Simulation summary

We ran HSE06 on a regular O atom (as a self-trapping site) near the interface of amorphous Al2O3 on amorphous InGa3Zn2O8 (0.1 Å into the amorphous InGa3Zn2O8 from interface 1, at a site bonded to 1 Al + 1 Ga, Fermi level at the VBM of amorphous InGa3Zn2O8) (remark: one site in one model; not checked against measurements) and found that its formation energy from the neutral site as built (charge 0) is 0.00 eV. We ran HISS on intact Ge–Ge bond close to the GeO2/Ge(001) interface (0.8 Å into the Ge from interface 2, at a site bonded to 3 Ge + 1 O, Fermi level at the VBM of Ge) (remark: one site in one model; not checked against measurements) and found that its formation energy from the neutral site as built (charge 0) is 0.00 eV.